DFT results

At the r2SCAN+rVV10 level, the etch step CH3F(g) → CH3 (on 1 As) + F (on 1 In) (CH3F breaking its C-F bond) on bare InAs(110) (1.57 nm² cell) (remark: charges from the smooth valence density) shows a partial charge (Bader) on the reacting indium at the transition state of 0.97 e, a partial charge (Bader) on the reacting carbon at the transition state of 0.06 e and a partial charge (Bader) on the reacting fluorine at the transition state of -0.66 e.